Calculated properties

the reaction NH2NH* → NHNH* + H* on Ir(100) by harmonic transition-state theory on RPBE//rev-vdW-DF2 -> log10(k1/s⁻¹), forward step, T = 200 °C 6.3, log10(k1/s⁻¹), forward step, T = 300 °C 7.5, log10(k1/s⁻¹), forward step, T = 400 °C 8.4, log10 of the backward rate constant in site⁻¹ s⁻¹ at 300 °C and unit coverages -0.1
BN in F-43m, N on B's site, net spin 1 μB at charge -1 and 0 μB at charge -2, in a metastable form at charge -1 by HSE06 (remark: such energies were too low in their lab check) -> vertical emission energy for recombination of a conduction band electron with the defect in charge state -1 0.19 eV, vertical photoionisation energy for electron release from charge state -2 1.80 eV, classical (Franck-Condon) emission energy for radiative hole capture at charge -2 3.99 eV, E_abs for hole photoemission to the valence band from q = -1 (vertical) 5.60 eV
amorphous InGaZnO_x (In/Ga/Zn molar ratio 4/1/1), O atom (bonded to 2 In, 1 Ga and 1 Zn; 3.03 Å from the defect) at interstitial H (charge +1; as a hydroxyl; nearest metals Zn at 2.4 Å, Zn at 2.5 Å, In at 2.6 Å, Ga at 2.6 Å and Ga at 2.8 Å) by LAK on r²SCAN geometries (remark: such values missed their lab check; a learned potential made the glass) -> electric quadrupole coupling constant C_Q of the O-17 nucleus 1.83 MHz
monoclinic ZrO2 in P21/c, Cl on O's site next to Nb on Zr's site, charge 0, spin 1, on the O site with 3 Zr at a mean 2.09 Å, about C1 symmetry, nucleus: O with 3 Zr at 2.14 to 2.22 Å and 1 Nb at 2.18 Å, 2.18 Å from the atom with the most spin by r²SCAN on HSE06 geometries (remark: in a test radical the isotropic part was over 25% off the all-electron value) -> ¹⁷O isotropic hyperfine coupling constant -3.06 MHz, ¹⁷O anisotropic HFCC A_aniso (A∥ = A_iso + 2A_aniso) 2.04 MHz
m-phase Hf0.5Zr0.5O2 (P21/c) containing strontium at 6.25% and niobium at 12.5% of all cations, fully relaxed Hf13Zr13Nb4Sr2O64 supercell, one special quasi-random structure by r²SCAN (remark: not checked against measurements) -> shortest axis of the pseudocubic unit cell 5.152 Å, intermediate axis length of the pseudocubic unit cell 5.220 Å, longest pseudocubic lattice parameter 5.316 Å
Sb on Si's site with added H near the interface of nitrided SiO2 on the polar faces of 4H-SiC, nitrided SiO2/4H-SiC interface 1 (Si face, (0001)), 3.1 Å into the 4H-SiC by TASK (remark: one site in one model; its depth differs with its charge; the same calculation in HSE06 missed its lab check) -> E(+2/0) − EV in terms of the 4H-SiC valence band edge 0.63 eV
the reaction cyclo[CH(SiCl3)CHCHCHCH]* → (Cp)* + SiCl3* on Si-terminated ZrSi2(021) (axes c < a < b) by RPBE//rev-vdW-DF2 (remark: not checked against measurements) -> reaction energy for separately adsorbed reactants and products -0.34 eV
gaseous NiH(dmap), name: (1-dimethylamino-2-propoxo)hydridonickel by G0W0@ωB97X-D3(BJ)//ωB97X-D3(BJ) (remark: not checked against measurements) -> binding energy of occupied level 25 counted down from the HOMO, degenerate levels counted once 14.4 eV, binding energy of occupied level 26 counted down from the HOMO, degenerate levels counted once 14.4 eV, binding energy of occupied level 27 counted down from the HOMO, degenerate levels counted once 14.8 eV, binding energy of occupied level 28 counted down from the HOMO, degenerate levels counted once 14.8 eV, binding energy of occupied level 29 counted down from the HOMO, degenerate levels counted once 14.9 eV, binding energy of occupied level 30 counted down from the HOMO, degenerate levels counted once 15.7 eV
a-SiO2 with F at an areal density of 4.1 × 10¹⁴ cm⁻², etch step (*O)SiF3 + ClF3(g) → *OClF2 + SiF4(g) (ClF3 breaking the last Si-O back bond; once the site has reacted with 2 HF), reaction site: Si, initial bonds to F: 1.56, 1.57 and 1.57 Å, to O: 1.60 Å, bond broken: 1.60 Å, cell area: 1.45 nm² by transition-state theory on HSE06-D3(BJ)//r²SCAN+rVV10 (remark: r2SCAN+rVV10 missed its lab check on barriers; a lower path may exist; one patch of a glass that a learned potential made; one site of one small amorphous model; the surface is metastable, as it has a lower form) -> log10 of the reaction rate per free site in s⁻¹ from the gas phase at 1 Torr and 25 °C -19.0, log10 of the reaction rate per free site in s⁻¹ from the gas phase at 1 Torr and 250 °C -11.1, log10 of the reaction rate per free site in s⁻¹ from the gas phase at 1 Torr and 600 °C -6.6, log₁₀ of the surface reaction rate constant k (s⁻¹) from the adsorbed state at 25 °C -12.8, log₁₀ of the surface reaction rate constant k (s⁻¹) from the adsorbed state at 250 °C -2.8, log₁₀ of the surface reaction rate constant k (s⁻¹) from the adsorbed state at 600 °C 2.5
one Pb atom on free-standing monolayer 1H-MoSe2 with two neighbouring empty Se columns by rev-vdW-DF2 on r²SCAN+rVV10 geometries (remark: the same calculation in r2SCAN+rVV10 missed its lab check) -> E_sheet + E_free atom − E_sheet+atom at the most stable site 3.68 eV, ETS − E_free atom for penetration through the sheet -1.75 eV, energy at the most stable site relative to an adatom on the pristine sheet -2.61 eV, energy relative to an adatom on the pristine sheet at the transition state for passing through -0.67 eV
zinc-blende GaAs in F-43m, interstitial Zn, charge +1, 1 unpaired electron, no free-carrier scattering, 1e20 defects/cm³ by r²SCAN + T-matrix and Boltzmann transport (remark: this method missed its lab check on dopants that give free carriers; the defect's scattering is probably a little low; leaves out scattering by the defect's spin or reorientation) -> defect contribution to the mean phonon scattering rate at 0.5 THz 0.031 ns⁻¹, defect contribution to the mean phonon scattering rate at 1 THz 0.82 ns⁻¹, defect contribution to the mean phonon scattering rate at 1.5 THz 19 ns⁻¹, defect contribution to the mean phonon scattering rate at 2 THz 71 ns⁻¹, defect contribution to the mean phonon scattering rate at 3 THz 34 ns⁻¹, defect contribution to the mean phonon scattering rate at 4 THz 49 ns⁻¹
reaction Rh(MeCp)(chd)* → Rh(chd)* + (MeCp)* on Rh(111) precovered with 5.7 NH per nm², 1.57 nm² cell, chd: 1,3-cyclohexadiene by r²SCAN+rVV10//rev-vdW-DF2 (remark: the same calculation in rev-vdW-DF2 missed its lab check on clean surfaces' barriers; the barrier may be far too high, as the path may not begin at the reactant's lowest pose; DFT didn't follow the whole path; the slab's lower magnetic state isn't used) -> forward barrier Ea,fwd, referenced to the adsorbed reactant 1.42 eV, transition-state energy referenced to the vapour-phase reactant 0.38 eV